DFT results

triclinic Ga6N2Sb3As (P1) / DFT (PBEsol) / polycrystalline longitudinal sound velocity 4.567 km/s / transverse sound velocity vt of the polycrystalline aggregate 2.553 km/s / Debye temperature ΘD from the average sound velocity 308.4 K